Within HSE06, triclinic ordered CuGa0.875Al0.125O2 (P1) is found to have a calculated band gap Eg of 1.36 eV.

The (1 -2 0) surface of triclinic PdSm4O7 (P-1) was studied in r2SCAN, where its surface energy σ equals 1.08 J m-2.

trigonal HfNdSbO6 (P312) was studied in HSE06 with spin-orbit coupling where it matters, over all directions (remark: without spin-orbit coupling), where its CBM effective mass equals 0.49 m0.

Within r2SCAN+rVV10, rhombohedral VMnTe3 (R-3) is found to have a magnetic moment of 1.21 μ_B/atom.

Within r2SCAN, orthorhombic Rb3C2O6 (Pnnm) (remark: the magnetic order is undecided) is found to have a magnetic moment of 0.09 μ_B/atom.

Within r2SCAN, the aluminum interstitial (Al_i) in orthorhombic ZrLu2O5 (Cmcm) is found to have a single-atom aluminum binding energy in the host of -3.06 eV, an insertion voltage for a single Al atom of -1.02 V, an excess volume of the cell with one added Al atom over the pristine cell of 4.1 Å^3 and a change in total magnetic moment of the cell on adding one Al atom of 1 Bohr magnetons.

Within r2SCAN, the (001) surface of NaCuTe2 (P21/c) is found to have an IP of 3.88 eV.

Na3CrF6 (P21/c) was studied in r2SCAN+rVV10, where its ΔHf equals -3.13 eV/atom.

Within HSE06, rhombohedral Bi3AsTe3S3 (R3m) (remark: without spin-orbit coupling) is found to have a calculated band gap Eg of 0.40 eV.

Within r2SCAN, the (201) surface of Ti6PtBi (Pm-3) is found to have a surface energy σ of 1.83 J m-2.

Zn8AlO5(BO3)2(OH)3 (C2) was studied in r2SCANh, where its calculated band gap Eg equals 3.89 eV.

tetragonal Ga16FeBi7S32 (I4) was studied in r2SCANh, where its mass density equals 4.43 g/cc and its ΔE vs. competing phases equals 27 meV per atom.

Within RPBE, the (0 1 0) surface of monoclinic InCd2Sb5 (C2/m) (remark: relaxed again to a volume 10% larger than its try's) is found to have a CO adsorption energy (RPBE) of -0.03 eV, a COOH adsorption energy (RPBE) of 0.27 eV and an E_ads(CO) − E_ads(COOH) (RPBE) of -0.30 eV.

Within r2SCAN, the (3 1 0) surface of monoclinic FeMn4Ge (Cm) (slab: large) is found to have a r²SCAN adsorption energy of H of -0.84 eV, a r²SCAN adsorption energy of Cl of -1.90 eV and an E_ads(H) − E_ads(Cl) (r2SCAN) of 1.06 eV.

Within r2SCAN, the (20-21) surface of hexagonal CrAs (P6_3/mmc) is found to have a WF of 4.82 eV.

Zr20Ru4Sb8F (Cm) (no spin) was studied in r2SCAN, where its mass density equals 7.62 g/cc, its E_coh equals 5.63 eV/atom and its DOS at the Fermi level equals 0.692 per eV per atom.

rhombohedral Hf2C (R-3m) was studied in r2SCAN, where its ΔHf equals -0.74 eV/atom.

monoclinic HfCu2Se3 (C2/m) was studied in r2SCAN, where its mass density equals 7.18 g/cc, its ΔE vs. competing phases equals 0 meV per atom and its E_coh equals 4.48 eV/atom.

Within r2SCAN, MgSb4O8 (P-1) is found to have a ΔHf of -1.47 eV/atom.

The (3 1 -2) surface of monoclinic Nb2Ti3C4 (C2/m) was studied in r2SCAN, where its WF equals 3.99 eV.

Within RPBE, the (11-20) surface of CdAl4As4Se (R3m) is found to have an OH adsorption energy (RPBE) of -0.26 eV, a H2O adsorption energy (RPBE) of -0.88 eV and an E_ads(OH) − E_ads(H2O) (RPBE) of 0.62 eV.

tetragonal SnNiCoMn (P4/nmm) was studied in r2SCAN, where its ΔHf equals -0.22 eV/atom.

Within HSE06, Cu2MgSiSeS3 (Cm) is found to have a calculated band gap Eg of 2.73 eV.

tetragonal AlPt2NdSi (P4/nmm) was studied in r2SCAN, where its mass density equals 10.68 g/cc, its ΔE vs. competing phases equals -8 meV per atom and its DOS at the Fermi level equals 0.57 per eV per atom.